Computed values

At the r2SCAN level, MgZr3C (space group Cmcm) shows a Zr–C nearest-neighbor distance of 2.28 Å and a Mg–Zr nearest-neighbor distance of 3.07 Å. At the r2SCAN level, SrMg2S3 (space group P-3m1) shows a Mg–S nearest-neighbor distance of 2.65 Å and a Sr–S nearest-neighbor distance of 2.92 Å.